We ran LAK on monoclinic In4AsNSb2 (Pm) (remark: doubtful: it includes the strain energy of another functional's geometry) and found that its energy of mixing from In2AsSb and In2NSb in the Pmc21 structure is 48.97 meV/atom.